Computed values

With transition-state theory on r2SCAN+rVV10, we obtain for the reaction Mo(cht)(CO)3 → Mo(cht)(CO)2* + CO* (Mo(cht)(CO)3 = tricarbonyl(cycloheptatriene)molybdenum) at a full inhibitor layer of butylphosphonic acid (bound by BuPO3H2 → PC4H10O3* + ½ H2; 5.6 per nm²), less one molecule per cell, on clean (100)-oriented TiN surface (surface cell area 1.78 nm², p = 10 Pa) (remark: not checked against measurements; a surface atom is drawn up, over an unknown barrier; from a constrained structure, not a true saddle; its electronic state is in doubt; with estimated vibrations) a log10 of the first-order pre-exponential factor for reaction of the adsorbed species in s⁻¹ at 250 °C of 10.8 and a log10(k/s⁻¹) from the adsorbed state at 250 °C of -67.8.
Calculations on a La dopant on a Zr site paired with the H interstitial in monoclinic ZrO2 (charge -2, C1 symmetry, local vibrational mode: the highest of 3) with RPBE at r2SCAN's lattice yield an ω_harm (72-site cell, 1 k-point) of 1249 cm⁻¹.
Calculations on an O atom (bonded to 1 In, 2 Ga and 1 Zn at 2.00 to 2.13 Å) in amorphous In-Ga-Zn oxide (In:Ga:Zn = 4:2:3) (defect-free, quenched sample 4) with r2SCAN with semicore states (remark: such values missed their lab check; a learned potential made the glass) yield an oxygen-17 quadrupolar coupling C_Q of 1.11 MHz.
With DFT (PBEsol), we obtain for the Mo impurity on the (100) surface of Cu (Fm-3m) ((9 -1 1) vicinal without reconstruction, 11.4 Å wide terraces separated by steps running along [011], Mo–Mo spacing 7.6 Å parallel to the steps) (remark: not checked against measurements) an E_terrace − E_step (total energies at the most stable site of each kind, positive if the step is preferred) of 0.49 eV, a ΔE_step per unit step length (Mo, terrace → step) of -65 meV/Å, a log10 of the step-to-terrace site occupancy ratio (most stable site of each, dilute Boltzmann estimate at 25 °C) of 8.3, a log10 of the step-to-terrace site occupancy ratio (most stable site of each, dilute Boltzmann estimate at 200 °C) of 5.3 and a log10 of the step-to-terrace site occupancy ratio (most stable site of each, dilute Boltzmann estimate at 400 °C) of 3.7.
Calculations on gaseous ZnMe(dmae)⁺ (doublet, rearranged, cation of: (2-dimethylaminoethoxo)(methyl)zinc) with ωB97X-D3(BJ) yield a charge on the Zn atom from Hirshfeld population analysis (HPA) of 0.59 e and an integrated spin density on the Zn atom (Hirshfeld partitioning) of 0.00.
Calculations on an O atom (bonded to 1 In and 3 Zn; 3.50 Å from the defect) at interstitial H (charge +1; as a hydroxyl; nearest metals Zn at 2.4 Å, Zn at 2.4 Å, In at 2.5 Å, Ga at 2.6 Å and Ga at 2.9 Å) in InGaZnO4 (amorphous, quench rate = 3 K/ps) with r2SCAN meta-GGA (remark: not checked against measurements; a learned potential made the glass; includes a lasting rearrangement of the glass; without the cell's charged background, about 0.2 eV higher per unit of positive charge; with the core hole its sign may differ) yield an initial-state O 1s binding energy relative to the average for oxygen in the defect-free film of -0.07 eV and an O 1s binding energy shift in the initial-state approximation, relative to the same atom without the defect of 0.17 eV.
With RPBE//r2SCAN+rVV10, we obtain for a neutral C atom on Si's site in H-terminated Si(001)-(2×1) under +3.0% in-plane strain (2.51 nm² simulation cell) (remark: r2SCAN+rVV10 missed its lab check) an E_seg(9→6), negative = favourable of -0.03 eV.
Calculations on SiH4 adsorbed on Br-terminated Si(100)-(2×1) with one Br per dimer atom (non-dissociative adsorption, θ = 0.85 nm⁻²) with r2SCAN+rVV10 yield a closest nonbonded contact between adsorbate Si and surface Br of 3.76 Å and a largest Δd(Si-H) on adsorption of 0.002 Å.
With ωB97M-V/SMD//B3LYP-D4, we obtain for the aqueous cleavage of the Al-N bond of Al(OH)2(H2O)-NHAl(OH)2(H2O) (a cluster model of AlN) by NH2OH (by its O) (microsolvated by 3 extra waters, 1 mol/L etchant, metal binds the entering ligand first) (remark: this method missed its lab check; the change with temperature is unreliable; the metal has fewer neighbors than in many solids, so may react far more easily than its film; the metal may hold too few waters; ωB97M-V's barriers on metals are below measured ones; forms with a further bridge, which can be much lower, were left out) a Gibbs energy of activation at 80 °C taken as the largest increase from the reactants or any preceding minimum of 56.4 kJ/mol and a log10 of the reaction rate per bond in 1/s from the Eyring equation at 80 °C with 1 M etchant of 4.5.
With PBEsol on HSE06+D3(BJ) geometries, we obtain for the model's 29 Al atoms bonded to five O in the amorphous Al2O3 in a stack of single-layer WSe2 with an amorphous Al2O3 overlayer (remark: atoms' shifts narrowly missed their lab check; one small model of the interface; the frozen core made Al's shifts 12% off in test molecules) a mean initial-state Al 2p binding energy shift relative to the average in the amorphous Al2O3 interior of -0.02 eV, a minimum Al 2p binding-energy shift in the initial-state approximation, referenced to the mean line inside the amorphous Al2O3 layer of -0.81 eV and a highest initial-state contribution to the aluminum 2p binding-energy shift relative to the mean line inside the a-Al2O3 of 0.66 eV.
With DD-r2SCAN, we obtain for a Si dopant on a Ga site paired with an As vacancy defect in cubic GaAs (overall spin moment 0 μB when the defect charge is +2, 1 μB when it is +1, metastable arrangement when it is +2) (remark: one charge is never the lowest (negative U); the pair isn't bound at some charges; one vibration describes it poorly; such values missed their lab check) a SHR in charge state +2, from the geometry of charge state +1 of 82, an effective phonon energy at charge +2, +2/+1 configuration coordinate of 11 meV, a SHR in charge state +1, from the geometry of charge state +2 of 32, an effective phonon energy at charge +1, +2/+1 configuration coordinate of 11 meV and a luminescence band width at 0 K for capture of an electron by the defect with charge +2 of 0.09 eV.
Calculations on dissociative ionization of gaseous PCl2Br into PCl2 + Br⁺ + 2 e⁻ by electron impact with PBE0-D3(BJ)//ωB97X-D3(BJ) (remark: not checked against measurements) yield a thermodynamic threshold energy at 0 K of 14.36 eV.
With r2SCAN meta-GGA, we obtain for an O atom (neighbours Zn at 1.94 Å (which has 3 O), Zn at 1.97 Å (4 O), Zn at 2.05 Å (4 O), Zn at 2.14 Å (4 O); 2.52 Å from the defect) at interstitial H (charge 0; as H on metal; nearest metals Zn at 1.7 Å, Zn at 1.7 Å, Zn at 2.4 Å, Ga at 3.0 Å and Ga at 3.3 Å) in a-Ga-Zn-O (cation ratio Ga:Zn = 1:5) (remark: a learned potential made the glass; this form is never the stable one in HSE06) a s-projected atomic spin population (PAW sphere) of 0.004 electrons and a p-projected spin density integrated over the atomic PAW sphere of 0.139 electrons.
Calculations on gaseous RhH(EtCp)(NH2) with ωB97X-D3(BJ) yield an electric dipole magnitude of 2.37 D.
With transition-state theory on HSE06-D3(BJ)//r2SCAN+rVV10, we obtain for aniline adsorbed on a-SiO2 surface terminated by 4.1 Si-CH3 nm⁻² (surface cell area 1.45 nm², p = 10 Pa) (remark: not checked against measurements; one patch of a glass that a learned potential made; the slab may have a lower form) a log10 θeq of the intact molecule at 250 °C, neglecting reactions of -4.7.
Calculations on an H atom (neighbours Zn at 1.69 Å (which has 3 O), In at 2.10 Å (4 O); nearest O at 2.75 and 2.83 Å) at an O vacancy holding one H (charge 0; as H on metal; the missing O was bonded to 2 In, 1 Ga and 1 Zn; nearest metals Zn at 2.1 Å, In at 2.2 Å, In at 2.2 Å, Ga at 2.2 Å and Zn at 3.4 Å) in amorphous InGaZnO_x (In/Ga/Zn molar ratio 2/1/3) with r2SCAN meta-GGA (remark: a learned potential made the glass; this form is never the stable one in HSE06) yield a s-projected atomic spin population (PAW sphere) of 0.034 electrons.
Calculations on the reaction CH3CH2OH* + O* → CH3CH2O* + OH* on Ru(0001) with harmonic transition-state theory on rev-vdW-DF2 (remark: this method missed its lab check on barriers) yield a log10 of the forward rate coefficient in s⁻¹ per surface site at 200 °C, for unit coverages of the reactants of 8.9, a log10 of the forward rate coefficient in s⁻¹ per surface site at 300 °C, for unit coverages of the reactants of 9.5, a log10 of the forward rate coefficient in s⁻¹ per surface site at 400 °C, for unit coverages of the reactants of 9.9 and a common logarithm of the rate constant of the back reaction in s⁻¹ per site, at 300 °C and unit coverages of 9.3.
Calculations on a C dopant on an In site in zinc-blende InP (F-43m) (charge state +1, free-carrier scattering neglected) with PBEsol (partly with r2SCAN force constants) + T-matrix and Boltzmann transport (remark: the same calculation in r2SCAN missed its lab check on dopants that give free carriers; the defect's scattering is probably a little low) yield a kL (300 K, defect conc. 1e17 cm⁻³) of 51.0 W/m·K, a 300 K lattice thermal conductivity at a defect density of 1E18 cm-3 of 49.6 W/m·K, a phononic thermal conductivity at room temperature with 1 × 10¹⁹ defects per cubic centimetre of 40.9 W/m·K, a phonon thermal conductivity at room temperature and a defect density of 1 × 10²⁰ cm⁻³ of 21.4 W/m·K and a 300 K lattice thermal conductivity at a defect density of 1E21 cm-3 of 9.02 W/m·K.
Calculations on the aqueous half-reaction [CoF3(H2O)3] + e⁻ ⇌ [CoF3(H2O)2]⁻ + H2O with ωB97M-V/C-PCM//B3LYP-D4 with no outer waters and a literature proton hydration energy (remark: the same calculation in ωB97M-V/SMD missed its lab check) yield an E° vs SHE of 1.58 V.
With rev-vdW-DF2, we obtain for Ir(C2H4)(acac) adsorbed on the Ir(111) surface (acac: acetylacetonate) a longest carbon-oxygen bond length in the adsorbate of 1.41 Å.
Calculations on a W dopant on a Ti site in rutile TiO2 (charge +1, spin 1/2, about D2h symmetry, nucleus: O with 3 Ti at 1.94 to 1.97 Å, 4.62 Å from the atom with the most spin, mean of 4 alike) with PBEsol on HSE06 geometries (remark: the sign means little, as η is near 1) yield an e²qQ/h for ¹⁷O of 0.94 MHz.
Calculations on the H interstitial in RuSi (Pm-3m) (ground-state configuration, H adjacent to 2 Ru and 2 Si) with r2SCAN meta-GGA yield a Bader charge on H of -0.43 e and a hydrogen atomic volume V from Bader partitioning of 3.1 Å3.
With rev-vdW-DF2, we obtain for the reaction Sc(N(CH3)2)3* + H* → Sc(N(CH3)2)2* + HN(CH3)2* on Al/Sc-terminated Al3Sc(111) (remark: this method puts whole depositions too far uphill) an energy change of the surface reaction, each species adsorbed on its own of 0.24 eV.
Calculations on oxygen interstitial (O_i) in a-In-Ga-Zn-O with In:Ga:Zn = 1:3:6 (at a site where it rests at charge 0 as a peroxide ion, with O bonded to Zn at 1.92 Å, Zn at 1.95 Å, Zn at 2.24 Å, and O bonded to Zn at 1.98 Å, Zn at 2.10 Å, Fermi level at the conduction band minimum, against ½O2) with DD-PBE0 (remark: a learned potential made the glass; not checked against measurements, and a related check on crystals missed; one site in one model) yield a defect formation energy, q = 0 of 1.18 eV.